Formula  System  Functional  WBI(Si–H_leaving)  IAO charge on the central Si atom [e]  q_IAO(leaving H) [e]
second intermediate in the aqueous cleavage of the Si-H bond of Si(SiH3)2(OH)-H (a cluster model of silicon) by water (helped by H3PO4)  3 further explicit waters, etchant at 1 mol/L, associative path; at this point: adduct  ωB97M-V/SMD//B3LYP-D4  0.72  0.80  -0.30